Computed values

[rev-vdW-DF2 on r2SCAN+rVV10 geometries] amorphous phase of Si3N4, reaction Si-N + NH3 → Si-NH2 + H-N of one molecule with one Si-N bond, attack on Si bonded to 4 N, cleaving one typical 1.74 Å bond to N that links 3 Si, at 118° and 124° to that bond (remark: barely checked against measurements; a learned potential made the glass; other bonds change too; probably about 0.2 eV too low, to judge by coupled cluster on molecules; the highest of 2 saddles; the attacked bond doesn't fully break; a higher saddle may lie on the way): E(TS) − E(free molecule) − E(empty glass) = 3.13 eV
[HSE06-D3(BJ)//r2SCAN+rVV10] amorphous SiO2 film surface with an areal OH density of 4.1/nm², reaction [C4H10O2Si]H* + RuO4 → [C4H10O2Si]ORuO2(OH)* at a full inhibitor layer of butyltrihydroxysilane (bound by Si(nBu)(OH)3 + H* → SiC4H11O2* + H2O; 2.8 per nm²), less one molecule per cell,, 1.45 nm² periodic slab model (remark: not checked against measurements; an unconfirmed saddle; its electronic state is in doubt; one patch of a glass that a learned potential made; the slab has a lower form): transition-state energy relative to the separated reactants = 0.42 eV, activation barrier from the adsorbed state = 1.09 eV